Relaxed structures from a DFT study of Al on Si's site at the Si core of the Frank partial of vacancy type in SiC (P63mc)

They can include metastable forms and reference structures, such as a clean host or a free molecule. Learned potentials proposed many of the starting structures, and made any amorphous part.

The defect in the dipole's cell (AlC360Si359, charge -1), relaxed in r2SCAN:
720
Lattice="15.9459 -19.0004 0.0069 16.0182 19.0004 0.1043 0 0 12.3107" pbc="T T T"
Si 19.474 -8.433 0.049
C 21.251 -9 0.053
C 14.196 -6.487 0.051
C 19.479 -6.547 0.073
Si 15.983 -5.929 0.069
Si 21.238 -5.862 0.074
C 16.03 -4.059 0.106
C 21.243 -3.997 0.103
C 10.71 -3.707 0.068
Si 17.796 -3.437 0.112
C 26.564 -3.367 0.129
Si 12.55 -3.336 0.105
C 8.988 2.863 0.12
Si 21.248 3.991 0.147
C 10.688 5.602 0.117
Si 7.116 5.746 0.066
C 16.01 5.929 0.124
C 21.275 5.854 0.107
Si 12.457 6.374 0.12
Si 17.77 6.572 0.116
C 7.126 7.652 0.065
C 12.468 8.251 0.097
C 17.768 8.464 0.091
Si 10.659 8.683 0.087
Si 15.991 9.078 0.091
C 10.664 10.56 0.066
C 17.872 -1.564 0.152
C 12.691 -1.511 0.189
Si 10.981 -0.87 0.237
Si 16.134 -0.935 0.163
Si 21.357 -0.913 0.156
C 16.125 0.93 0.196
Si 14.39 1.55 0.21
Si 19.539 1.552 0.224
C 14.294 3.409 0.164
C 19.491 3.424 0.158
Si 10.733 3.745 0.155
Si 16.032 4.056 0.155
C 11.043 0.917 0.296
C 21.271 0.921 0.306
Si 9.223 1.024 0.399
Si 6.352 0.232 1.223
C 4.491 -0.356 1.343
C 25.255 0.462 1.34
C 7.999 -3.315 1.405
C 2.63 -2.901 1.442
Si 4.456 -2.305 1.416
Si 0.784 0.323 1.423
C 16.78 -16.752 1.467
C 18.616 -14.201 1.519
C 13.231 -14.036 1.499
Si 15.029 -13.488 1.511
Si 20.404 -13.518 1.547
C 15.041 -11.569 1.542
C 9.73 -11.095 1.517
Si 13.285 -10.821 1.535
C 7.945 -8.384 1.5
Si 11.514 -8.145 1.538
C 6.166 -5.672 1.475
Si 7.97 -5.222 1.461
Si 24.232 -1.114 1.527
C 30.893 -0.306 1.535
Si 27.181 0.527 1.473
C 6.347 2.285 1.479
Si 2.661 2.878 1.468
C 20.4 -11.59 1.574
Si 18.607 -10.996 1.562
C 18.597 -9.097 1.582
C 13.265 -8.929 1.554
C 23.925 -8.75 1.6
Si 16.83 -8.456 1.577
Si 22.12 -8.304 1.595
C 16.843 -6.567 1.605
C 22.119 -6.437 1.61
C 11.52 -6.263 1.556
Si 18.611 -5.935 1.615
Si 13.34 -5.831 1.592
Si 23.871 -5.705 1.596
C 18.642 -4.063 1.647
C 13.398 -3.982 1.64
C 23.849 -3.887 1.596
Si 20.395 -3.403 1.644
Si 9.817 -3.01 1.61
Si 25.519 -2.983 1.59
C 29.134 -2.934 1.577
C 27.363 2.523 1.561
Si 29.183 3.025 1.573
Si 8.037 3.307 1.633
Si 23.877 3.803 1.577
C 8.028 5.216 1.619
C 23.931 5.651 1.589
Si 25.752 6.005 1.6
Si 9.776 6.096 1.647
Si 20.415 6.51 1.644
C 9.797 7.978 1.629
Si 7.982 8.375 1.605
C 15.124 8.42 1.635
C 20.417 8.393 1.621
Si 23.994 8.726 1.608
Si 13.33 8.939 1.631
Si 18.655 9.078 1.625
C 13.322 10.835 1.608
C 18.642 10.977 1.606
Si 11.512 11.294 1.605
Si 22.202 11.418 1.601
Si 16.857 11.633 1.603
C 11.504 13.195 1.599
C 16.843 13.555 1.582
Si 13.217 14.086 1.583
Si 18.638 14.174 1.575
Si 14.977 16.753 1.558
Si 15.183 -3.418 1.651
C 15.277 -1.553 1.7
C 20.484 -1.542 1.689
Si 13.551 -0.916 1.726
Si 18.731 -0.937 1.697
Si 16.959 1.562 1.734
C 11.679 3.32 1.706
C 16.895 3.439 1.697
C 22.091 3.363 1.691
Si 13.41 3.989 1.698
Si 18.641 4.056 1.692
C 13.372 5.839 1.664
C 18.64 5.933 1.659
Si 15.126 6.535 1.659
C 9.95 -1.179 1.805
C 13.568 0.926 1.759
C 18.694 0.929 1.754
Si 11.829 1.506 1.809
Si 22.168 1.515 1.882
C 8.764 -0.068 2.047
C 7.281 -0.558 2.61
Si 24.477 1.271 2.826
Si 7.18 -2.508 2.899
Si 3.563 0.306 2.916
C 14.038 -16.691 3.003
Si 15.869 -16.099 3.012
C 15.911 -14.172 3.046
Si 12.38 -13.297 3.043
Si 8.847 -7.847 3.039
C 8.833 -5.947 3.018
Si 5.313 -4.946 3.006
C 5.347 -3.002 2.966
C 1.718 -0.324 2.952
C 28.059 -0.27 3.038
C 3.584 2.237 2.998
Si 5.402 2.908 3.026
Si 17.711 -13.556 3.061
C 17.716 -11.637 3.093
C 12.383 -11.382 3.07
Si 15.942 -10.969 3.087
Si 21.264 -10.884 3.121
Si 10.636 -10.567 3.059
C 15.935 -9.073 3.109
C 21.252 -8.997 3.13
C 10.6 -8.675 3.07
Si 14.179 -8.365 3.101
Si 19.474 -8.433 3.127
Si 24.799 -8.04 3.14
C 14.196 -6.487 3.129
C 24.801 -6.172 3.139
Si 15.983 -5.929 3.147
Si 10.662 -5.57 3.095
Si 26.525 -5.27 3.135
C 10.709 -3.707 3.146
Si 22.997 -3.316 3.132
C 26.495 -3.341 3.14
Si 28.161 -2.342 3.1
C 23.158 -1.419 3.109
Si 29.956 0.353 3.07
C 24.696 3.093 3.094
Si 26.541 3.324 3.109
C 5.381 4.87 3.079
C 26.599 5.25 3.134
Si 7.116 5.746 3.144
Si 23.074 6.332 3.139
C 7.126 7.652 3.142
C 23.076 8.207 3.145
C 10.663 10.556 3.145
C 21.305 10.849 3.143
C 15.976 10.98 3.147
Si 14.175 11.551 3.142
Si 19.538 11.588 3.14
C 14.153 13.49 3.124
C 19.53 13.508 3.118
Si 15.93 14.187 3.118
C 15.913 16.117 3.097
Si 17.73 16.75 3.084
C 19.481 -6.546 3.15
Si 21.239 -5.863 3.151
C 16.029 -4.059 3.185
C 21.254 -3.998 3.173
Si 17.794 -3.437 3.19
Si 12.549 -3.336 3.183
C 17.871 -1.564 3.231
Si 16.133 -0.935 3.241
Si 21.362 -0.915 3.229
C 8.988 2.863 3.198
C 14.294 3.409 3.242
C 19.492 3.423 3.235
Si 10.733 3.745 3.233
Si 21.249 3.99 3.225
Si 16.032 4.056 3.232
C 10.688 5.602 3.195
C 16.01 5.929 3.202
C 21.275 5.853 3.184
Si 12.457 6.374 3.198
Si 17.77 6.571 3.194
C 12.468 8.25 3.175
C 17.769 8.464 3.169
Si 10.659 8.679 3.165
Si 21.321 8.958 3.156
Si 15.991 9.078 3.169
C 12.691 -1.51 3.266
Si 10.981 -0.87 3.315
C 16.125 0.93 3.274
Si 14.39 1.55 3.288
Si 19.541 1.55 3.302
C 11.043 0.918 3.373
C 21.276 0.917 3.383
Si 9.223 1.024 3.477
Si 6.353 0.232 4.301
C 4.492 -0.356 4.421
C 25.257 0.461 4.422
C 16.78 -16.753 4.545
Si 7.97 -5.222 4.539
C 7.999 -3.315 4.483
C 2.633 -2.901 4.52
Si 4.457 -2.305 4.494
Si 0.785 0.323 4.5
Si 2.661 2.878 4.545
C 18.616 -14.2 4.596
C 13.231 -14.036 4.577
Si 15.029 -13.488 4.589
Si 20.404 -13.518 4.625
C 15.041 -11.569 4.619
C 9.73 -11.096 4.595
Si 18.607 -10.996 4.639
Si 13.285 -10.821 4.613
C 13.265 -8.929 4.632
C 7.945 -8.383 4.578
Si 11.514 -8.145 4.616
C 11.519 -6.263 4.634
C 6.166 -5.672 4.553
C 29.116 -2.937 4.643
Si 24.229 -1.108 4.616
C 30.892 -0.307 4.613
Si 27.183 0.528 4.554
C 6.347 2.285 4.556
C 27.363 2.523 4.639
Si 14.974 16.752 4.63
C 20.4 -11.589 4.652
C 18.598 -9.096 4.659
C 23.924 -8.75 4.679
Si 16.831 -8.456 4.655
Si 22.119 -8.305 4.674
C 16.844 -6.567 4.682
C 22.118 -6.438 4.689
Si 18.612 -5.935 4.692
Si 13.34 -5.831 4.67
Si 23.869 -5.71 4.678
C 18.647 -4.063 4.721
C 13.397 -3.982 4.717
C 23.843 -3.891 4.676
Si 15.182 -3.417 4.729
Si 20.401 -3.404 4.721
Si 9.817 -3.01 4.688
Si 25.501 -2.98 4.669
Si 29.184 3.025 4.651
Si 8.037 3.307 4.71
Si 23.877 3.799 4.654
C 8.027 5.216 4.696
C 23.931 5.649 4.665
C 13.372 5.839 4.742
C 18.64 5.932 4.736
Si 25.752 6.005 4.678
Si 9.776 6.095 4.725
Si 15.125 6.536 4.737
Si 20.414 6.51 4.721
C 9.796 7.976 4.706
Si 7.981 8.374 4.684
C 15.124 8.421 4.712
C 20.417 8.393 4.699
Si 23.994 8.726 4.685
Si 13.329 8.94 4.709
Si 18.655 9.078 4.703
C 13.32 10.837 4.685
C 18.643 10.977 4.683
Si 11.51 11.296 4.68
Si 22.202 11.418 4.679
Si 16.858 11.633 4.681
C 11.499 13.208 4.667
C 16.845 13.554 4.659
Si 13.219 14.084 4.658
Si 18.64 14.174 4.652
C 15.276 -1.553 4.778
C 20.492 -1.542 4.763
Si 13.55 -0.915 4.804
Si 18.734 -0.937 4.773
C 13.568 0.926 4.836
C 18.696 0.928 4.831
Si 16.96 1.561 4.811
C 11.679 3.32 4.784
C 16.895 3.438 4.775
C 22.091 3.361 4.768
Si 13.41 3.989 4.776
Si 18.642 4.055 4.77
C 9.95 -1.179 4.883
Si 11.828 1.506 4.887
Si 22.169 1.514 4.961
C 8.764 -0.068 5.125
C 7.282 -0.558 5.688
Si 24.478 1.272 5.91
C 5.347 -3.002 6.044
Si 7.18 -2.508 5.977
C 1.718 -0.324 6.029
Si 3.563 0.306 5.993
C 14.038 -16.691 6.08
Si 15.87 -16.099 6.09
C 15.912 -14.172 6.123
Si 17.711 -13.556 6.139
Si 12.38 -13.297 6.121
C 12.383 -11.382 6.147
Si 10.636 -10.567 6.137
C 10.6 -8.675 6.148
Si 8.847 -7.847 6.117
C 8.833 -5.947 6.096
Si 5.313 -4.946 6.084
C 28.058 -0.27 6.116
Si 29.956 0.353 6.149
C 3.584 2.237 6.076
Si 5.402 2.908 6.104
C 17.716 -11.637 6.17
Si 15.942 -10.969 6.164
Si 21.264 -10.884 6.199
C 15.935 -9.073 6.186
C 21.252 -8.997 6.208
Si 14.179 -8.365 6.178
Si 19.474 -8.433 6.205
Si 24.799 -8.04 6.219
C 14.196 -6.487 6.206
C 19.481 -6.546 6.228
C 24.801 -6.171 6.216
Si 15.983 -5.929 6.224
Si 21.239 -5.864 6.232
Si 10.662 -5.57 6.173
Si 26.525 -5.269 6.212
C 10.709 -3.707 6.223
Si 22.997 -3.317 6.219
C 26.496 -3.341 6.193
Si 28.161 -2.342 6.176
C 23.158 -1.42 6.188
C 24.696 3.095 6.171
Si 26.541 3.325 6.188
C 5.381 4.87 6.157
C 26.599 5.25 6.212
Si 7.116 5.746 6.222
Si 23.073 6.332 6.215
C 7.126 7.652 6.22
C 23.076 8.208 6.222
C 17.769 8.464 6.246
Si 10.658 8.679 6.242
Si 21.321 8.958 6.233
Si 15.991 9.078 6.247
C 10.663 10.556 6.219
C 21.305 10.849 6.22
C 15.976 10.98 6.224
Si 14.175 11.551 6.22
Si 19.538 11.588 6.218
C 14.153 13.49 6.198
C 19.53 13.508 6.196
Si 15.93 14.187 6.194
C 15.912 16.117 6.169
Si 17.729 16.75 6.159
C 16.029 -4.059 6.261
C 21.254 -3.998 6.251
Si 17.794 -3.437 6.266
Si 12.549 -3.336 6.26
C 17.871 -1.564 6.306
C 12.691 -1.511 6.344
Si 16.133 -0.935 6.318
Si 21.363 -0.915 6.309
C 8.988 2.863 6.276
C 14.294 3.409 6.32
C 19.492 3.423 6.313
Si 10.733 3.745 6.311
Si 21.248 3.991 6.303
Si 16.032 4.056 6.31
C 10.688 5.602 6.273
C 16.01 5.929 6.28
C 21.275 5.854 6.261
Si 12.457 6.374 6.276
Si 17.77 6.571 6.271
C 12.468 8.25 6.253
Si 10.98 -0.87 6.393
C 16.125 0.93 6.351
Si 14.39 1.55 6.365
Si 19.542 1.55 6.38
C 11.043 0.917 6.451
C 21.277 0.917 6.462
Si 9.223 1.023 6.555
Si 6.352 0.232 7.378
C 4.491 -0.356 7.499
C 25.254 0.463 7.502
C 16.78 -16.752 7.623
C 6.166 -5.672 7.631
Si 7.97 -5.222 7.616
C 7.999 -3.315 7.561
C 2.63 -2.901 7.598
Si 4.456 -2.305 7.572
Si 0.784 0.323 7.578
Si 27.181 0.527 7.635
C 6.347 2.285 7.634
Si 2.661 2.878 7.623
C 18.616 -14.201 7.674
C 13.231 -14.036 7.654
Si 15.029 -13.488 7.667
Si 20.404 -13.518 7.702
C 15.041 -11.569 7.697
C 20.4 -11.59 7.729
C 9.73 -11.095 7.672
Si 18.607 -10.996 7.717
Si 13.285 -10.821 7.691
C 18.597 -9.097 7.736
C 13.265 -8.928 7.71
Si 16.83 -8.456 7.732
C 7.945 -8.383 7.655
Si 11.514 -8.145 7.693
C 11.52 -6.263 7.712
Si 13.34 -5.831 7.747
Si 25.518 -2.982 7.749
C 29.133 -2.934 7.709
Si 24.231 -1.113 7.703
C 30.893 -0.306 7.69
C 27.363 2.524 7.716
Si 29.183 3.025 7.729
Si 23.876 3.804 7.73
C 23.931 5.653 7.741
C 11.504 13.196 7.735
C 16.843 13.555 7.737
Si 13.217 14.086 7.732
Si 18.638 14.174 7.73
Si 14.977 16.753 7.703
C 23.925 -8.749 7.757
Si 22.12 -8.304 7.753
C 16.843 -6.567 7.759
C 22.119 -6.437 7.767
Si 18.611 -5.935 7.77
Si 23.871 -5.705 7.761
C 18.642 -4.063 7.796
C 13.398 -3.982 7.795
C 23.849 -3.887 7.756
Si 15.183 -3.418 7.806
Si 20.395 -3.403 7.798
Si 9.817 -3.01 7.766
C 20.485 -1.542 7.837
Si 18.732 -0.937 7.85
Si 8.037 3.307 7.788
C 22.091 3.364 7.845
Si 18.641 4.056 7.847
C 8.028 5.216 7.774
C 13.372 5.839 7.819
C 18.64 5.933 7.814
Si 25.752 6.006 7.756
Si 9.776 6.096 7.803
Si 15.126 6.535 7.815
Si 20.415 6.51 7.798
C 9.797 7.978 7.784
Si 7.982 8.375 7.762
C 15.124 8.42 7.79
C 20.417 8.393 7.776
Si 23.994 8.726 7.763
Si 13.33 8.94 7.787
Si 18.655 9.078 7.78
C 13.322 10.835 7.763
C 18.642 10.977 7.761
Si 11.512 11.295 7.754
Si 22.202 11.418 7.757
Si 16.857 11.634 7.759
C 15.277 -1.553 7.855
Si 13.551 -0.916 7.881
C 13.568 0.926 7.914
C 18.695 0.929 7.908
Si 16.96 1.562 7.889
C 11.679 3.32 7.862
C 16.895 3.439 7.852
Si 13.41 3.989 7.853
C 9.95 -1.179 7.961
Si 11.829 1.506 7.964
Si 22.17 1.516 8.041
C 8.764 -0.068 8.202
C 7.281 -0.558 8.765
Si 24.475 1.283 8.988
C 5.346 -3.002 9.121
Si 7.18 -2.508 9.055
C 1.716 -0.324 9.107
Si 3.562 0.306 9.071
C 14.038 -16.691 9.158
Si 15.869 -16.099 9.167
C 15.912 -14.172 9.201
Si 17.711 -13.556 9.217
Si 12.38 -13.296 9.198
C 17.716 -11.637 9.248
C 12.383 -11.381 9.225
Si 15.942 -10.968 9.242
Si 10.637 -10.567 9.215
C 10.6 -8.675 9.225
Si 8.847 -7.847 9.195
C 8.833 -5.947 9.173
Si 5.312 -4.946 9.162
C 26.564 -3.365 9.206
Si 28.16 -2.359 9.241
C 28.057 -0.271 9.192
Si 29.951 0.351 9.226
C 3.584 2.237 9.153
Si 5.402 2.908 9.181
C 24.695 3.105 9.244
C 5.381 4.87 9.235
C 15.906 16.117 9.249
Si 17.726 16.75 9.238
Si 21.264 -10.885 9.276
C 15.935 -9.073 9.264
C 21.251 -9 9.284
Si 14.179 -8.365 9.256
Si 19.474 -8.433 9.282
Si 24.799 -8.034 9.298
C 14.196 -6.487 9.283
C 19.479 -6.547 9.305
C 24.804 -6.168 9.295
Si 15.983 -5.929 9.302
Si 21.238 -5.862 9.31
Si 10.662 -5.57 9.25
Si 26.534 -5.253 9.28
C 16.03 -4.059 9.339
C 21.244 -3.997 9.321
C 10.71 -3.707 9.301
Si 17.796 -3.437 9.344
Si 12.55 -3.336 9.338
Si 22.995 -3.314 9.305
C 23.144 -1.409 9.259
Si 26.54 3.327 9.266
C 26.6 5.253 9.29
Si 7.116 5.746 9.3
C 21.275 5.854 9.339
Si 23.074 6.332 9.294
Si 17.77 6.572 9.349
C 7.126 7.652 9.298
C 23.076 8.208 9.3
C 12.468 8.251 9.33
C 17.768 8.464 9.324
Si 10.659 8.683 9.321
Si 21.321 8.958 9.311
Si 15.991 9.078 9.324
C 10.664 10.56 9.298
C 21.304 10.849 9.298
C 15.975 10.981 9.302
Si 14.173 11.552 9.297
Si 19.538 11.588 9.296
C 14.149 13.491 9.276
C 19.529 13.508 9.274
Si 15.927 14.188 9.272
C 17.872 -1.564 9.384
C 12.691 -1.511 9.422
Si 16.134 -0.935 9.396
Si 21.36 -0.912 9.382
C 16.125 0.93 9.428
Si 14.39 1.55 9.443
C 8.988 2.863 9.353
C 14.294 3.409 9.397
C 19.491 3.424 9.39
Si 10.733 3.745 9.388
Si 21.248 3.992 9.38
Si 16.032 4.056 9.388
C 10.688 5.602 9.35
C 16.01 5.929 9.358
Si 12.457 6.374 9.353
Si 10.981 -0.87 9.471
C 11.043 0.918 9.529
C 21.274 0.921 9.54
Si 19.541 1.552 9.458
Si 9.223 1.024 9.632
Si 6.353 0.232 10.456
C 7.999 -3.315 10.639
Si 4.455 -2.305 10.649
C 4.491 -0.356 10.576
C 25.245 0.498 10.572
C 16.78 -16.753 10.7
C 13.232 -14.035 10.732
Si 15.029 -13.487 10.745
C 7.945 -8.383 10.733
C 6.165 -5.672 10.708
Si 7.97 -5.222 10.694
C 2.629 -2.901 10.675
Si 0.782 0.322 10.656
Si 27.174 0.526 10.708
C 6.347 2.285 10.712
Si 2.66 2.877 10.701
C 18.615 -14.201 10.752
Si 20.404 -13.518 10.78
C 15.041 -11.568 10.775
C 20.4 -11.59 10.807
C 9.73 -11.095 10.75
Si 18.607 -10.996 10.794
Si 13.285 -10.821 10.768
C 18.598 -9.097 10.814
C 13.266 -8.928 10.787
C 23.924 -8.749 10.834
Si 16.831 -8.456 10.81
Si 22.117 -8.306 10.829
Si 11.514 -8.145 10.771
C 16.844 -6.567 10.837
C 22.112 -6.448 10.844
C 11.52 -6.263 10.789
Si 18.612 -5.936 10.848
Si 13.34 -5.831 10.825
Si 23.86 -5.695 10.834
C 23.787 -3.905 10.833
Si 9.817 -3.01 10.843
Al 25.553 -2.991 10.827
C 29.117 -2.938 10.799
Si 24.239 -1.101 10.772
C 30.89 -0.307 10.768
C 27.363 2.526 10.794
Si 29.183 3.026 10.806
Si 23.876 3.802 10.81
C 23.931 5.651 10.821
Si 25.753 6.006 10.833
Si 7.982 8.376 10.839
Si 23.994 8.726 10.841
C 13.319 10.839 10.841
C 18.642 10.977 10.839
Si 11.509 11.304 10.835
Si 22.202 11.418 10.834
Si 16.857 11.634 10.836
C 11.499 13.213 10.822
C 16.842 13.555 10.815
Si 13.214 14.088 10.813
Si 18.637 14.174 10.808
Si 14.967 16.751 10.786
C 18.645 -4.063 10.877
C 13.398 -3.982 10.872
Si 15.184 -3.418 10.884
Si 20.401 -3.404 10.876
C 15.277 -1.553 10.933
C 20.489 -1.541 10.917
Si 18.734 -0.938 10.928
Si 8.037 3.307 10.866
C 11.679 3.32 10.94
C 16.895 3.439 10.93
C 22.09 3.365 10.923
Si 13.41 3.989 10.931
Si 18.641 4.056 10.925
C 8.028 5.216 10.852
C 13.371 5.839 10.897
C 18.64 5.933 10.892
Si 9.776 6.097 10.88
Si 15.125 6.536 10.892
Si 20.415 6.51 10.876
C 9.797 7.978 10.862
C 15.123 8.422 10.868
C 20.417 8.393 10.854
Si 13.328 8.942 10.865
Si 18.655 9.078 10.858
C 9.95 -1.179 11.038
Si 13.551 -0.915 10.959
C 13.568 0.926 10.992
C 18.694 0.929 10.986
Si 11.829 1.506 11.042
Si 16.959 1.562 10.967
Si 22.169 1.516 11.118
C 8.764 -0.068 11.28
C 7.281 -0.558 11.843
Si 7.18 -2.508 12.132
Si 3.562 0.306 12.149
Si 24.468 1.282 12.057
C 14.038 -16.691 12.236
Si 15.869 -16.099 12.245
Si 5.312 -4.946 12.239
C 5.346 -3.002 12.199
C 1.717 -0.324 12.185
C 3.584 2.237 12.231
C 15.912 -14.172 12.279
Si 17.71 -13.556 12.294
Si 12.38 -13.296 12.275
C 17.716 -11.637 12.326
C 12.383 -11.381 12.303
Si 15.942 -10.968 12.319
Si 10.637 -10.567 12.292
C 15.935 -9.073 12.342
C 10.6 -8.675 12.303
Si 14.179 -8.365 12.334
Si 8.847 -7.847 12.272
C 8.833 -5.947 12.251
Si 10.662 -5.57 12.328
Si 28.159 -2.359 12.346
C 28.057 -0.271 12.272
Si 29.951 0.351 12.303
Si 5.401 2.908 12.259
C 24.695 3.102 12.331
Si 26.54 3.326 12.343
C 5.381 4.87 12.312
C 15.907 16.117 12.328
Si 17.726 16.75 12.316
Si 21.264 -10.885 12.355
Si 24.799 -8.034 12.373
C 24.804 -6.169 12.371
Si 26.534 -5.254 12.377
Si 22.994 -3.314 12.357
C 23.139 -1.411 12.35
C 26.6 5.252 12.368
Si 23.074 6.332 12.372
C 23.076 8.208 12.378
Si 21.321 8.958 12.389
C 21.304 10.849 12.376
C 15.975 10.981 12.38
Si 14.173 11.552 12.376
Si 19.538 11.588 12.374
C 14.149 13.491 12.356
C 19.529 13.508 12.351
Si 15.927 14.188 12.351
